Computed values

Ge5S8Sn3 in No. 8, Cm ordered phase, 12% dissimilar pairs by MACE-MPA-0 (machine-learned potential) -> ΔE relative to the Cm ordered structure (25% unlike pairs) -1.150 meV per atom